Simulation summary

Br$_{4}$CaLi$_{2}$(110) slab (C2/m), 12.1 Å thick film | r2SCAN | specific surface energy 0.26 J/m^2
CGeSiSn(010) slab (Pmm2), 5.6 Å thick film | BEEF-vdW (remark: doubtful: it includes the strain energy of another functional's geometry) | specific surface energy 1.04 J/m^2
PdSe$_{2}$(001) slab (Pa$\bar{3}$), 12.5 Å thick film | MACE-MPA-0 (machine-learned potential) | specific surface energy 0.19 J/m^2
TaOsSb (F-43m), (110) surface, 6.5 Å film | PBEsol | specific surface energy 2.20 J/m^2
Ca$_{3}$Cu$_{4}$Sr(11$\bar{2}$0) slab (P3m1), 4.2 Å thick film | PBEsol | specific surface energy 0.79 J/m^2
PbSe$_{2}$Sn(100) slab (P4/nmm), 6.5 Å thick film | r2SCAN | specific surface energy 0.40 J/m^2
MgCu2In2S5 (Cm), (010) surface, 3.9 Å film | r2SCAN | specific surface energy 0.46 J/m^2
AlGeSc(100) slab (P4/nmm), 7.7 Å thick film | PET-MAD-S 1.6 (machine-learned potential) | specific surface energy 1.25 J/m^2
In$_{3}$ScSe$_{6}$Y$_{2}$(010) slab (C2/m), 12.0 Å thick film | PBEsol | specific surface energy 0.66 J/m^2
BiPdYb(110) slab (F$\bar{4}$3m), 4.7 Å thick film | PBEsol | specific surface energy 0.92 J/m^2
KO$_{2}$Y(11$\bar{2}$0) slab (P6$_{3}$/mmc), 6.9 Å thick film | TM (remark: doubtful: it includes the strain energy of another functional's geometry) | specific surface energy 1.20 J/m^2
FePd$_{3}$(11$\bar{2}$0) slab (R$\bar{3}$m), 4.1 Å thick film | LDA (remark: doubtful: it includes the strain energy of another functional's geometry) | specific surface energy 2.33 J/m^2
AgBaSe$_{3}$Y(110) slab (Cmcm), 4.0 Å thick film | HSE06 | specific surface energy 0.61 J/m^2
AlBaInPd$_{2}$(100) slab (P4/nmm), 6.8 Å thick film | PET-OMAD-S (machine-learned potential) | specific surface energy 0.78 J/m^2
Co2Pd3 (R-3m), (10-11) surface, 4.6 Å film | MEAM (force field) | specific surface energy 1.93 J/m^2
VRh (P4/mmm), (101) surface, 6.5 Å film | HSE06 (remark: doubtful: it includes the strain energy of another functional's geometry) | specific surface energy 2.59 J/m^2
CuHfS$_{3}$Tl(110) slab (Cmcm), 3.5 Å thick film | r²SCAN+SOC (remark: doubtful: it includes the strain energy of another functional's geometry) | specific surface energy 0.84 J/m^2
Pb3CdS2Se2 (R-3m), (11-20) surface, 10.4 Å film | PBEsol | specific surface energy 0.42 J/m^2
NbW2Ge2Si4 (I4mm), (110) surface, 9.2 Å film | HISS (remark: doubtful: it includes the strain energy of another functional's geometry) | specific surface energy 2.43 J/m^2
Fe$_{7}$Ga$_{3}$(110) slab (C2/m), 10.5 Å thick film | HSE06 (remark: doubtful: it includes the strain energy of another functional's geometry) | specific surface energy 1.83 J/m^2
SrTl$_{3}$(111) slab (Pm$\bar{3}$m), 11.3 Å thick film | PBEsol | specific surface energy 0.49 J/m^2
lithium niobate-type MgO$_{3}$Ti(11$\bar{2}$0) slab, 7.6 Å thick film | MACE-MPA-0+D3(BJ) (machine-learned potential) | specific surface energy 1.69 J/m^2
CSi$_{7}$Sn$_{2}$(11$\bar{2}$0) slab (R3m), 5.8 Å thick film | LDA | specific surface energy 1.31 J/m^2
As$_{2}$Ni$_{4}$Y(001) slab (P4$_{2}$/mnm), 9.3 Å thick film | HSE06 (remark: doubtful: it includes the strain energy of another functional's geometry) | specific surface energy 1.63 J/m^2
As$_{5}$Ga$_{4}$In(010) slab (Cm), 6.1 Å thick film | r²SCAN+D3(BJ) (remark: doubtful: it includes the strain energy of another functional's geometry) | specific surface energy 0.84 J/m^2
AgPdSr$_{2}$(010) slab (P2$_{1}$/m), 9.2 Å thick film | HISS (remark: doubtful: it includes the strain energy of another functional's geometry) | specific surface energy 0.59 J/m^2
Ag$_{4}$Au$_{5}$(100) slab (I4/mmm), 4.3 Å thick film | HSE06 (remark: doubtful: it includes the strain energy of another functional's geometry) | specific surface energy 1.04 J/m^2
Al$_{4}$GaN$_{5}$(100) slab (I$\bar{4}$), 3.5 Å thick film | PBEsol | specific surface energy 3.49 J/m^2
BiLaY(001) slab (I4/mmm), 8.9 Å thick film | HSE06 (remark: doubtful: it includes the strain energy of another functional's geometry) | specific surface energy 0.76 J/m^2
Au3Ag2CuIn2 (Cm), (010) surface, 4.5 Å film | PBEsol | specific surface energy 0.91 J/m^2
AgCuSnTe3 (P21/m), (010) surface, 6.4 Å film | r2SCAN (remark: doubtful: it includes the strain energy of another functional's geometry) | specific surface energy 0.31 J/m^2
C14 CeOs2 (P63/mmc), (10-10) surface, 9.2 Å film | PBEsol | specific surface energy 2.30 J/m^2